Computed values

rhombohedral LaFeO<sub>3</sub> (R-3c), uniaxially strained by -2% along [0001] / PBEsol+SOC / magnetic moment 0.71 Bohr magnetons per atom; vs expt.: unstrained LaFeO3 (orthorhombic perovskite, Pnma): saturation moment per atom = 0.0088 μB (single crystal, in a saturating field, weak ferromagnetic moment of canted antiferromagnet, bulk)